- ordered Mg1.5Zn0.5Sn (space group No. 72): r²SCAN atomic volume 22.7 Å³ per atom
- NaTiSe4 (space group No. 14): r²SCAN ΔE_hull 1 meV atom⁻¹, cohesive energy (E_coh) 3.65 eV atom⁻¹, density 4.31 g/cc
- Mn3Au5 (space group C2/m): r²SCAN (ρλ)_max (worst transport axis) 20.5 ×10⁻¹⁶ Ω m²
- Sr2MgO2Cl2 (space group I4/mmm): r2SCAN shifted to the HSE06 gap E_onset (direct absorption, α = 1/μm) 6.11 eV, theoretical absorption onset relative to the band gap 0.80 eV, E_onset (direct absorption, α = 10/μm) 7.21 eV, α at 589 nm (direct transitions only) 0.00 per μm, limiting efficiency of a 0.5-micrometre-thick solar cell based on the direct absorption spectrum 0.0 %